Simulation summary

Within PET-MAD-S 1.6 (machine-learned potential), SnAg2SbBi2 (No. 8) (remark: doubtful: it relaxed to a cell whose proportions differ from the given one's by over 8%) is found to have a lowest zone-center optical phonon frequency (negative if imaginary) of 32.99 cm⁻¹.
Within mBJ, GeBi2Te4 (No. 166) ([11-20] axis strained uniaxially by -3.6%) is found to have a reciprocal of the direction-averaged inverse hole effective mass of 0.208 m0.
Within PBEsol, Sn4HgSe5 (I4/mmm) (on the lattice of Pb4HgSe5) is found to have a density of states within about 0.2 eV of the Fermi energy of 0.276 states/eV per atom.
Within PET-OMat-S+D3(BJ) (machine-learned potential), ZrTeBrI (No. 160) is found to have an E_form of -0.74 eV atom⁻¹.